{"compound": "gas-phase reaction Al(CH3CH(CH3)O)(CH3)2 + Si(OCH3)(OSiH3)3 → Al(CH3O)(CH3)2 + Si(OSiH3)3(OCH(CH3)2)", "system": "second reactant: a molecular model of a methoxy group; surface modeled: silica", "method": "ωB97X-D3(BJ)", "Al-O distance (reacting bond in the first reactant) [Å]": 1.70, "Al-O Mayer bond order (reacting bond in the first reactant)": 1.14, "Hirshfeld charge on the Al in the first reactant [e]": 0.61, "Si-O distance (reacting bond in the second reactant) [Å]": 1.62, "Si-O Mayer bond order (reacting bond in the second reactant)": 1.24, "Hirshfeld charge on the Si at the reaction site in the second reactant [e]": 0.6}
{"compound": "reactant complex of the gas-phase reaction Al(CH3CH(CH3)O)(CH3)2 + cyclo[OSiH2OSiH2] → Al(OSiH2OSiH2OCH(CH3)2)(CH3)2", "system": "singlet; second reactant: a molecular model of a siloxane ring of two Si; surface modeled: silica", "method": "ωB97X-D3(BJ)", "Al-O distance (bond that the reaction breaks) [Å]": 1.87, "Al-O Mayer bond order (bond that the reaction breaks)": 0.56, "Si-O distance (bond that the reaction breaks) [Å]": 1.68, "Si-O Mayer bond order (bond that the reaction breaks)": 1.09, "Al-O distance (bond that the reaction forms) [Å]": 3.58, "Al-O Mayer bond order (bond that the reaction forms)": 0.02}